Calculated properties

Q: What does r2SCAN+rVV10 give for a freestanding (011)-oriented Hf0.5Zr0.5O2 thin film 8 cation layers thick, cut from the ferroelectric orthorhombic Pca2_1 phase (spontaneous polarization along c, Hf/Zr/Hf/Zr plane sequence, top and bottom surfaces each with 3 H2O added per 37 Å²) (remark: not checked against measurements; includes the effect of the field from its faces' net charge)?
A: The surface excess energy per unit area relative to the parent crystal and gaseous H2O at 0 K, averaged over both sides is 0.056 J/m^2 and the relative energy ΔE taking the bulk m-phase (P21/c) and isolated H2O at 0 K as zero is 55.2 meV per cation.

Q: What does PBEsol on r2SCAN+rVV10 geometries give for a free-standing (001) film of 6 cation layers cut from polar orthorhombic (Pca21) ZrO2 (polar axis c, with 1 × (O²⁻ added on the positive face and O²⁻ taken off on the negative face) per 27 Å² cell, faces named by its polarization as cut) (remark: not checked against measurements; the film left that phase as it relaxed, and what it became depends on the search)?
A: The slab energy in excess of the bulk crystal divided by the total area of both surfaces is 1.530 J/m^2, the ΔE_tot w.r.t. the bulk P21/c phase is 477.1 meV per cation and the vacuum level difference between the polar faces (positive minus negative) is -0.27 eV.

Task: estimate the LDA on r2SCAN+rVV10 geometries result for a free-standing (111) film of 5 cation layers cut from polar orthorhombic (Pca21) HfO2 (polar axis c, with 4 H2O taken up on each face per 45 Å² cell) (remark: not checked against measurements; includes the effect of the field from its faces' net charge).
Answer: surface excess energy per unit area relative to the parent crystal and gaseous H2O at 0 K, averaged over both sides -0.582 J/m^2 and relative energy ΔE taking the bulk m-phase (P21/c) and isolated H2O at 0 K as zero -114.7 meV per cation